compound, symmetry, theory, result
La4Ni2Zn3, P2/m, DFT (r2SCAN), stiffness coefficient c11 68.2 GPa; stiffness coefficient c12 36.4 GPa; stiffness coefficient c13 33.2 GPa; stiffness coefficient c22 78.6 GPa; stiffness coefficient c23 44.1 GPa; stiffness coefficient c33 88.2 GPa
AgNbS3, P-1, r2SCAN+rVV10, stiffness coefficient c44 17.0 GPa; stiffness coefficient c55 17.6 GPa; stiffness coefficient c66 5.8 GPa; stiffness coefficient c14 8.0 GPa; stiffness coefficient c15 0.7 GPa; stiffness coefficient c16 -1.0 GPa
Mg4Rh2PdAg, R-3m, DFT (r2SCAN), stiffness coefficient c11 189 GPa; stiffness coefficient c12 73.3 GPa; stiffness coefficient c13 60.8 GPa; stiffness coefficient c33 201 GPa; stiffness coefficient c44 44.4 GPa; stiffness coefficient c14 -16.9 GPa
ScCrRh6, P4/mmm, DFT (r2SCAN), stiffness coefficient c11 381 GPa; stiffness coefficient c12 102 GPa; stiffness coefficient c13 169 GPa; stiffness coefficient c33 322 GPa; stiffness coefficient c44 157 GPa; stiffness coefficient c66 81.3 GPa
Mg4Ag3Sn, R-3m, DFT (r2SCAN), stiffness coefficient c11 108 GPa; stiffness coefficient c12 49.7 GPa; stiffness coefficient c13 35.8 GPa; stiffness coefficient c33 100 GPa; stiffness coefficient c44 19.3 GPa; stiffness coefficient c14 -18.6 GPa
Sr3InAlSn2, Imm2, DFT (r2SCAN), stiffness coefficient c44 18.5 GPa; stiffness coefficient c55 26.3 GPa; stiffness coefficient c66 29.4 GPa
BaIrGa4, Pmma, DFT (r2SCAN), stiffness coefficient c11 112 GPa; stiffness coefficient c12 57.8 GPa; stiffness coefficient c13 32.5 GPa; stiffness coefficient c22 120 GPa; stiffness coefficient c23 39.4 GPa; stiffness coefficient c33 84.2 GPa
RbBa2(N3)5, P2/c, DFT (r2SCAN), stiffness coefficient c44 12.1 GPa; stiffness coefficient c55 13.3 GPa; stiffness coefficient c66 10.5 GPa; stiffness coefficient c15 -7.8 GPa; stiffness coefficient c25 1.4 GPa; stiffness coefficient c35 2.3 GPa
Y8CoCu2, C2/m, DFT (r2SCAN), stiffness coefficient c11 80.0 GPa; stiffness coefficient c12 33.9 GPa; stiffness coefficient c13 40.9 GPa; stiffness coefficient c22 87.8 GPa; stiffness coefficient c23 33.8 GPa; stiffness coefficient c33 83.7 GPa
L10 MgIn, -, DFT (r2SCAN), stiffness coefficient c11 76.7 GPa; stiffness coefficient c12 33.3 GPa; stiffness coefficient c13 30.2 GPa; stiffness coefficient c33 85.1 GPa; stiffness coefficient c44 13.5 GPa; stiffness coefficient c66 25.1 GPa
Eu2(CN2)Cl2, C2/m, DFT (r2SCAN), stiffness coefficient c11 106 GPa; stiffness coefficient c12 34.5 GPa; stiffness coefficient c13 39.4 GPa; stiffness coefficient c22 63.9 GPa; stiffness coefficient c23 33.3 GPa; stiffness coefficient c33 62.4 GPa
Cs3AsO3S, P21/m, r2SCAN+rVV10, stiffness coefficient c46 0.1 GPa